DFT results

Pt₂Pd₉Cu (P4/mmm, No. 123) by HSE06 hybrid DFT => bulk elastic modulus 187 GPa
PbGe₃O₈ (P2, No. 3) by r2SCAN meta-GGA => bulk elastic modulus 222 GPa
Fe₆PdNi₅ (Cmmm, No. 65) by r2SCAN meta-GGA => bulk elastic modulus 193 GPa
VPt₇ (I4/mmm, No. 139) by MEAM (force field) => bulk elastic modulus 285 GPa
PdAgO₂ (P2/m, No. 10) by DFT (PBEsol) => bulk elastic modulus 137 GPa
ordered CaNi₂Al₀.₅Ga₁.₅ (C222, No. 21) by MACE-MPA-0 (machine-learned potential) => bulk elastic modulus 75 GPa
MgY3Pd2CuAl2 (Amm2) by DFT (PBEsol) => bulk elastic modulus 89 GPa
HgMoIr2 (P4/mmm) by PET-OMat-S (machine-learned potential) => bulk elastic modulus 205 GPa
ScRu₂P₂ (I4/mmm, No. 139) by DFT (PBEsol) => bulk elastic modulus 203 GPa
NaMg₂AlSeS₃ (Cm, No. 8) by DFT (PBEsol) => bulk elastic modulus 43 GPa
Fr5Br4I (Immm) by DFT (PBEsol) => bulk elastic modulus 12 GPa
La₂PdGa₁₀ (I4/mmm, No. 139) by DFT (PBEsol) => bulk elastic modulus 82 GPa
La₄PoTe₃ (Pm-3m, No. 221) by r2SCAN meta-GGA => bulk elastic modulus 56 GPa
RbLiCd₃O₄ (Cm, No. 8) by MACE-MPA-0+D3(BJ) (machine-learned potential) => bulk elastic modulus 66 GPa
ordered PbS₀.₂₅Se₀.₅Te₀.₂₅ (P4/mmm, No. 123) by SevenNet-0 (machine-learned potential) => bulk elastic modulus 41 GPa
CaMg₂Cu₂ (P-1, No. 2) by DFT (PBEsol) => bulk elastic modulus 47 GPa
HfMo₂Ga₂ (P4/mbm, No. 127) by DFT (PBEsol) => bulk elastic modulus 189 GPa
ordered Mg₀.₅Hg₀.₅Se (Cm, No. 8) by MACE-MPA-0 (machine-learned potential) => bulk elastic modulus 41 GPa
ordered MgS₀.₂Te₀.₆Se₀.₂ (Cm, No. 8) by PET-MAD-S 1.6 (machine-learned potential) => bulk elastic modulus 41 GPa
Y₂Ir₃Rh (R-3m, No. 166) by MACE-MPA-0 (machine-learned potential) => bulk elastic modulus 183 GPa
Nb₄WSi₃ (I4/mcm, No. 140) by DFT (PBEsol) => bulk elastic modulus 222 GPa
Y5N (R-3m) by DFT (PBEsol) => bulk elastic modulus 56 GPa
FeCo₆Ni₂ (C2/m, No. 12) by MACE-MPA-0 (machine-learned potential) => bulk elastic modulus 185 GPa
AgCu₃Au₄Sn₄ (C2/m, No. 12) by MACE-MPA-0 (machine-learned potential) => bulk elastic modulus 75 GPa
V₈Al (I4/mmm, No. 139) by MACE-MPA-0 (machine-learned potential) => bulk elastic modulus 156 GPa
ordered W₀.₃₇₅Mo₀.₆₂₅ (Pmm2, No. 25) by DFT (PBEsol) => bulk elastic modulus 296 GPa
YSc₄In₂N₇ (C2/m, No. 12) by PET-OMat-S (machine-learned potential) => bulk elastic modulus 172 GPa
Cu₅Co₂PtNi₆ (Cm, No. 8) by PET-OMat-S (machine-learned potential) => bulk elastic modulus 179 GPa
VMo₃Ru₁₂ (Imm2, No. 44) by DFT (PBEsol) => bulk elastic modulus 322 GPa
L12 trinickel aluminide by EAM (force field) => bulk elastic modulus 114 GPa [measured: bulk modulus 174 GPa]
Mg₄CuGa (C2/c, No. 15) by DFT (PBEsol) => bulk elastic modulus 49 GPa
CuAu₂Te₄ (C2/m, No. 12) by PET-OMAD-S (machine-learned potential) => bulk elastic modulus 78 GPa